r2SCAN with HSE06 band edges run on cubic ordered Ga₀.₇₅Al₀.₂₅P (P4̄3m), Asᵢ center, alloy with ordered site occupancies (remark: a lower state may be missing; a further charge may be stable) finished: lowest stable charge = -1 e